## reaction Ru(cymene)(chd)* → Ru(cymene)* + chd* on Ru(0001) precovered with 10.1 H per nm², 1.59 nm² cell, chd: 1,3-cyclohexadiene, cymene: p-cymene
harmonic transition-state theory on optB88-vdW//rev-vdW-DF2 results
remark: the same calculation in rev-vdW-DF2 missed its lab check on clean surfaces' barriers; the layer rearranges into a higher form than its reference, and a lower one may exist; the search may have missed a lower arrangement of the layer; the path may rise further; any barrier to entering the layer is left out; only an estimate, as no saddle converged; may be too fast, as any rise to the separated fragments isn't counted
log10 of the reaction probability per collision from the gas (300 °C, if the layer doesn't block it): -2.7

## reaction SiH$_2$I$_2$* → SiH$_2$I* + I* on Si-terminated Mo$_3$Si(110) precovered with 3.7 N(CH$_3$)$_2$ per nm², surface cell area 1.35 nm²
harmonic transition-state theory on RPBE//rev-vdW-DF2 results
remark: the layer rearranges into a higher form than its reference, and a lower one may exist; the search may have missed a lower arrangement of the layer
log10 of the backward rate constant in s⁻¹ (300 °C, per site at unit coverages): 4.6

## a-Ga-Zn-O (cation ratio Ga:Zn = 1:1), O atom (bonded to 1 Ga and 2 Zn; 3.38 Å from the defect) at an O vacancy (charge +2; the missing O was bonded to 2 Ga and 2 Zn; nearest metals Ga at 2.2 Å, Zn at 2.4 Å, Zn at 2.5 Å, Ga at 2.6 Å and Ga at 3.2 Å)
HSE06 on r2SCAN geometries results
remark: such values missed their lab check; a learned potential made the glass
quadrupole coupling C_Q of ¹⁷O: 4.19 MHz

## bare Nb(110), ordered monolayer of the thiol C8H18S (R-SH → RS* + ½ H2, R = octyl), 5.21 molecules per nm², 2 per cell
optB88-vdW on rev-vdW-DF2 geometries results
remark: not checked against measurements; noisy by about 0.05 eV
work function of the uncoated surface: 4.72 eV

## (111) face of bare nickel, ordered monolayer of the sulfonic acid C6H6O3S (R-SO3H → RSO3* + ½ H2, R = phenyl), areal density 3.85 nm⁻², 2-molecule supercell
rev-vdW-DF2 results
remark: this kind of calculation missed its lab check
monolayer thickness (from the uncoated surface's top atom to the molecules', not counting H): 6.6 Å

## zircon-type hafnium orthosilicate, Sn-for-Hf substitution, spin-polarized, total moment 1 μB at charge state +1 and 0 μB at charge state 0
HISS results
remark: this method missed its lab check
transition level above valence band (+1/0): 0.53 eV
transition level below conduction band (+1/0): 7.68 eV

## CHCHCC adsorbed on Ir(100)
rev-vdW-DF2 results
shortest bond from adsorbate C to surface Ir: 2.01 Å
longest C-C bond length within the adsorbate: 1.48 Å
C-H bond length within the adsorbate: 1.10 Å

## surface-hydroxylated anatase TiO$_2$(001) (4.7 OH_t/nm²), N atom (in C4H12NSi; bonded to 2 C and Si) of the adsorbed product of the step O-H* + SiH2(NEt2)2 → O-SiH2(NEt2)* + HNEt2, at a coverage of 0.78/nm²
HSE06 ΔSCF on r2SCAN+rVV10 geometries results
remark: not checked against measurements; the real surface's full reconstruction is left out; the product may have lower forms
core-level N 1s binding-energy shift (relative to N bonded to 2 C and Si in gaseous SiH2(NEt2)2): -0.17 eV